Simulation summary

compound & symmetry & method & ρ_calc [g/cc] & average nearest-neighbour interatomic distance [Å] & lattice parameter a [Å] & lattice constant c [Å] & average P-site bond length (3 nearest neighbors) [Å] & experiment \\
\hline
BP & P6_3/mmc & rev-vdW-DF2 & 2.178 & 1.856 & 3.215 & 7.119 & 1.856 & BP (F-43m): density = 2.9 g/cm³ \\